Computed values

Compound	Case	Theory	Remark	Electron affinity (from the bulk band edge, mean of both faces) [eV]
a free-standing (010) film of 4 cation layers cut from monoclinic (P21/c) HfO2	bare	one-shot HSE06 on r²SCAN+rVV10 orbitals and geometries	not checked against measurements; it may have no barrier to the lower form; only metastable; the k-mesh can miss a band edge	3.12
a free-standing (110) film of 6 cation layers cut from tetragonal (P42/nmc) ZrO2	indexed on a 3.6 × 3.6 × 5.2 Å cell, with 4 H2O taken up on each face per 26 Å² cell	HSE06 on r²SCAN+rVV10 geometries	not checked against measurements; some molecules are loosely bound and turn easily; sensitive to the arrangement of H; the k-mesh can miss a band edge	1.76